First-principles data

Formula; Space group; Case; Method; Work function [eV]
AuAg; Pmmn; (010) surface, 10.1 Å film; PBE+D3(BJ); 4.61